First-principles data

With LDA, we obtain for the (010) surface of HfAu5 [Cmmm] (18.1 Å film) (remark: doubtful: it includes the strain energy of another functional's geometry) a surface energy γ of 1.28 J/m2.